Computed values

With HSE06, we obtain for Au$_{4}$SiSb$_{11}$Se$_{12}$ (Cm) a N(E) within ~0.4 eV of E$_{F}$ of 0.265 states/eV per atom.

With TPSS, we obtain for the (010) surface of IrPTe (Pmn2$_{1}$) (19.6 Å film) a WF of 4.74 eV.

With GGA-PBEsol, we obtain for the (010) surface of RhGeO$_{4}$ (Cmmm) (12.6 Å film) a WF of 6.74 eV.

Calculations on SrCa$_{2}$Ag$_{9}$ (C2/m) with GGA-PBEsol yield a N(E) within ~0.4 eV of E$_{F}$ of 0.424 states/eV per atom.

With r2SCAN+D3(BJ)+SOC, we obtain for La$_{2}$AgGa$_{10}$ (C2/m) (remark: doubtful: it includes the strain energy of another functional's geometry) an E$_{form}$ of -0.46 eV atom⁻¹.

With HSEsol, we obtain for Hf$_{7}$NbIn$_{4}$ (Cm) (remark: doubtful: the cell and its end members may not have kept one structure) a ΔH$_{mix}$ relative to Nb$_{2}$In (Cmcm) and Hf$_{2}$In (Cmcm) of 0.973 meV atom⁻¹.

With r²SCAN, we obtain for Mg$_{3}$Rh$_{3}$Ge (R$\bar{3}$m) a cell length a of 8.456 Å and a unit-cell edge length c of 5.411 Å.

Calculations on RbTeS$_{2}$ (P1) with HSE06 yield an E$_{form}$ of -0.53 eV atom⁻¹.

Calculations on K substituting for Ba in cubic perovskite BaMoO3 (Pm-3m) (12.5% K) with optB88-vdW (remark: doubtful) yield a N(E) within ~0.4 eV of E$_{F}$ of 0.370 states/eV per atom.

Calculations on the point defect As$_{\mathrm{S}}$ in LaSAt (R$\bar{3}$m) (1 in 8) with r2SCAN+D3(BJ) yield a net spin magnetization integrated over the cell of 1 μ_B and a maximum site-projected spin moment of 0.471 μ_B.

Calculations on the point defect Sc$_{\mathrm{Ga}}^{×}$ (next to 5 Ga, 5 Ni and 2 Sc) in ScNi$_{5}$Ga$_{7}$ (C2) (26-atom cell, from the pure elements) with GGA-PBEsol yield a formation enthalpy of 0.21 eV.

With r²SCAN, we obtain for the (10$\bar{1}$0) surface of HfNiGe (P6$_{3}$mc) (10.6 Å film) a WF of 4.92 eV.